Calculated properties

| Formula | Symmetry | System | Theory | Remark | Result |
|---|---|---|---|---|---|
| B1 MgO | - | B–vacancy complex (B_{Mg}–V_{O}), in the q = +3 charge state | r²SCAN | - | average Bader charge of 3 Mg atoms 3.6 Å from the defect center 1.66 e; Bader charge of one O atom 3.9 Å from the defect center -1.66 e |
| α-cristobalite SiO2(101) with 4.9 single silanols per nm² | - | reaction O-Ti(C5H5)(NMe2)2* + O3 → O-Ti(NMe2)2(C5H5O3)* (oxidant's insertion; following O-H* + TiCp(NMe2)3 → O-Ti(C5H5)(NMe2)2* + HNMe2; the grafted Ti is bonded to one O of the surface), 1.63 nm² cell | r2SCAN+rVV10 | - | Bader atomic charge Q(Ti) of the reacting atom in the transition-state structure 2.03 e |
| ZnTe | F-43m | in tension along [111], other stresses relaxed | r²SCAN | - | effective elastic modulus of the slowest sound wave at tensile strain ε = 12.5% 10.4 GPa |
| amorphous InGaZnO_x (In/Ga/Zn molar ratio 3/2/1) | - | In atom (bonded to 6 O; 3.73 Å from the defect) at an O vacancy (charge +2; the missing O was bonded to 1 In, 1 Ga and 1 Zn; nearest metals In at 2.2 Å, Ga at 2.5 Å, Zn at 2.7 Å, Zn at 2.7 Å and In at 3.5 Å) | r²SCAN | not checked against measurements; a learned potential made the glass; without the cell's charged background, about 0.2 eV higher per unit of positive charge; with the core hole its sign may differ | initial-state In 1s core-level shift (CLS) from the mean In binding energy in the defect-free film -0.34 eV; defect-induced initial-state shift in the In 1s binding energy of the same atom 0.04 eV |
| amorphous In-Ga-Zn oxide (In:Ga:Zn = 4:1:1) | - | O atom (bonded to 2 In and 1 Ga; 2.82 Å from the defect) at interstitial H (charge -1; as a hydroxyl; nearest metals Ga at 2.4 Å, In at 2.7 Å, In at 2.7 Å, In at 2.9 Å and In at 3.1 Å) | r²SCAN | not checked against measurements; a learned potential made the glass; metals trap two of the electrons, and in HSE06 such forms are almost never as stable as charge +1; includes a lasting rearrangement of the glass; without the cell's charged background, about 0.2 eV higher per unit of positive charge; with the core hole its sign may differ | initial-state O 1s core-level shift (CLS) from the mean O binding energy in the defect-free film 0.65 eV; defect-induced initial-state shift in the O 1s binding energy of the same atom 0.30 eV |
| monoclinic HfO2 | P21/c | Bi on Hf's site, charge 0, spin 1/2, about C1 symmetry, nucleus: Hf with 7 O at 2.03 to 2.24 Å, 3.93 Å from the atom with the most spin | PBEsol on HSE06 geometries | this charge is never the stable one; the isotropic part lacks core polarization | ¹⁷⁷Hf isotropic hyperfine parameter a_iso 4.32 MHz; ¹⁷⁷Hf anisotropic hyperfine parameter b (A∥ = a + 2b) 1.05 MHz |
| monoclinic Ga2O3 | - | Fe–Mg complex (Fe_{Ga}–Mg_{Ga}), charge +1, spin 3/2, on the Ga site with 6 O at a mean 2.00 Å and the Ga site with 6 O at a mean 2.00 Å, about C1 symmetry, nucleus: Ga with 6 O at 1.92 to 2.12 Å, 3.09 Å from the atom with the most spin | HSE | the ground state is unsure; the isotropic part lacks core polarization | gallium-69 contact hyperfine constant 8.23 MHz; anisotropic part (A∥ − a_iso)/2 of the ⁶⁹Ga hyperfine interaction 1.03 MHz |
| diffusion of the interstitial H along the Σ5 (310)[001] symmetric tilt grain boundary in fluorite NiSi2 | - | - | GGA-PBEsol | not checked against measurements | defect formation energy at the boundary minus that of the same defect in bulk NiSi2 -1.05 eV |
| the reaction H2O* → OH* + H* on Al/Ru-terminated RuAl(110) | - | - | harmonic transition-state theory on optB88-vdW//rev-vdW-DF2 | the same calculation in rev-vdW-DF2 missed its lab check on barriers | log10 kf(200 °C) in s⁻¹ 8.0; log10 kf(300 °C) in s⁻¹ 8.7; log10 kf(400 °C) in s⁻¹ 9.2; log₁₀(k_−1/s⁻¹), reverse step, per site with θ = 1 for each reacting adsorbate, T = 300 °C 0.6; log10 of the reaction probability per incident gas molecule at 300 °C -1.9 |
| clean bixbyite Y2O3(111) | - | reaction Y* + 2 Zn(CH3)2(g) → [2 Zn in Y's place, with 1 CH3 adsorbed]* + Y(CH3)3(g) at a top Y atom (originally bonded to 5 O), 1.94 nm² slab cell | RPBE//r2SCAN+rVV10 | not checked against measurements | calculated reaction energy of the conversion reaction 5.22 eV |
| Si(110), with one H on each top Si atom | - | reaction Si-H* + Si2Cl6 → Si-Si(SiCl3)Cl2* + HCl (ligand exchange on a hydrogen-ended surface; SiCl3 = trichlorosilyl), 1.25 nm² cell | transition-state theory on HSE06-D3(BJ)//r2SCAN+rVV10 | not checked against measurements | log10 of the first-order rate constant in s⁻¹ for barrier crossing from the adsorbed state at 300 °C -8.6; log10 of the first-order rate constant in s⁻¹ for barrier crossing from the adsorbed state at 400 °C -5.4 |
| gas-phase dissociation Te(NH2)(NHtBu)⁻ → Te(NH2)⁻ + NHtBu | - | - | ωB97M-V//ωB97X-D3(BJ) | not checked against measurements | E_diss at 0 K 0.81 eV |
| gas-phase abstraction from RhH(PF3)4 by atomic hydrogen to form Rh(PF3)4 and H2 | - | - | r2SCAN-D4//ωB97X-D3(BJ) | the same calculation in ωB97M-V missed its lab check on activation energies | activation enthalpy at 298 K relative to the separated reactants on the doublet surface -14.7 kJ/mol |
| sapphire (Al2O3) | - | Hf–O complex (Hf_{Al}–O_{i}), in the q = +1 charge state | r²SCAN | - | Bader charge of one Al atom 2.5 Å from the defect center 2.51 e; Bader charge of one O atom 2.7 Å from the defect center -1.67 e; Bader charge of one O atom 2.8 Å from the defect center -1.58 e; Bader charge of one Al atom 2.8 Å from the defect center 2.51 e; Bader charge of one O atom 3.0 Å from the defect center -1.56 e; Bader charge of one O atom 3.1 Å from the defect center -1.60 e |
| clean GaAs(110) with its in-plane lattice constants changed by −3.0% | - | neutral Sb atom on As's site, in-plane supercell area 1.27 nm² | r2SCAN+rVV10 | - | bond-averaged d(Sb–host) for Sb in the surface atomic layer 2.60 Å; ⟨d(Sb–host)⟩ for Sb in atomic layer 2 2.57 Å; mean Sb–host bond length with Sb two atomic layers below the topmost layer 2.57 Å; mean length of the Sb atom's bonds to the host in the fourth atomic layer 2.54 Å; average Sb–host bond length for Sb in the sixth atomic layer 2.54 Å |
| encounter complex of SiH(CH3)3 and GeH2 preceding the gas-phase insertion that yields CH3Si(CH3)2GeH3 | - | S = 0 | ωB97M-V//ωB97X-D3(BJ) | not checked against measurements | ΔH(298 K) relative to separated reactants -51.5 kJ/mol |